formula & case & functional & remark & relative energy at s = 0.38 Å [meV per 5-atom cell] & relative energy at s = 0.77 Å [meV per 5-atom cell] & relative energy at s = 1.16 Å [meV per 5-atom cell] & relative energy at s = 1.54 Å [meV per 5-atom cell] & relative energy at s = 1.93 Å [meV per 5-atom cell] & relative energy at s = 2.34 Å [meV per 5-atom cell] \\
\hline
α-In$_{2}$Se$_{3}$-type In$_{2}$Se$_{2}$Te monolayer ordered Se-In-Se-In-Te upward & coherent reversal at constant lattice from tetrahedral-bottom, octahedral-top, s = all-atom path length, polar form with tetrahedral site at bottom & r²SCAN+rVV10 & not checked against measurements; rough, as the gap is nearly or fully closed & 7.4 & 22.7 & 40.4 & 52.5 & 56.9 & 60.8 \\